DFT results

Task: estimate the r2SCAN ΔSCF on r2SCAN+rVV10 geometries result for a surface Co atom (bonded to 7 Si, and to N of the adsorbate; 0.6 Å below the adsorbate-free surface's top heavy atom) beside intact adsorbed Co(CO)3(NO) on uncovered (111) face of CoSi2 with a terminal silicon–cobalt–silicon trilayer (coverage 0.91 per nm²) (remark: its lab check passed, but had no case like this; its calibration, in a metal, may not carry over; at best metastable, as a reacted form is lower).
Answer: core-level Co 2p3/2 binding energy (from the Fermi level, calibrated to one measured line) 778.56 eV

Task: estimate the RPBE ΔSCF on r2SCAN+rVV10 geometries result for a surface Co atom (bonded to 9 Co, and to C of the adsorbate; 0.1 Å above the adsorbate-free surface's top heavy atom; one of 3 alike) beside intact adsorbed benzene on clean Co(0001) surface (coverage 1.19 per nm²) (remark: its lab check passed, but had no case like this; its calibration, in a metal, may not carry over; about the mean of a spin-split line).
Answer: core-level Co 2p3/2 binding energy (from the Fermi level, calibrated to one measured line) 778.18 eV